HSE06 + SOC predicts that In0.625Ga0.375As0.1875P0.8125/In0.875Al0.125As0.0625P0.9375, pseudomorphic on InP(001) has a conduction band step from In0.625Ga0.375As0.1875P0.8125 to In0.875Al0.125As0.0625P0.9375 of 0.120 eV, a valence band step from In0.875Al0.125As0.0625P0.9375 to In0.625Ga0.375As0.1875P0.8125 of 0.202 eV, a computed energy gap of In0.625Ga0.375As0.1875P0.8125 of 1.192 eV and a computed energy gap of In0.875Al0.125As0.0625P0.9375 of 1.514 eV.
HSE06 + SOC gives AlxGa1−xAs (x = 0.375)/InxAl1−xAs (x = 0.125), pseudomorphic on GaAs(001) a conduction band step from Al0.375Ga0.625As to In0.125Al0.875As of -0.165 eV, a valence band step from In0.125Al0.875As to Al0.375Ga0.625As of 0.221 eV, a computed energy gap of Al0.375Ga0.625As of 1.812 eV and a computed energy gap of In0.125Al0.875As of 1.869 eV.